DFT results

| crystal | method | result |
|---|---|---|
| Re(0001)/TiN(110) interface | r2SCAN+rVV10 | work of separation 4.03 J/m²; work of adhesion (at most twice the metal's surface energy) 4.03 J/m²; contact angle 75.2 degrees; spacing 2.03 Å |
| tetragonal Sn(110) on a B2 YAg(110) substrate | r2SCAN+rVV10 | work of separation 2.07 J/m²; shortest distance across 2.82 Å; contact potential 1.16 eV |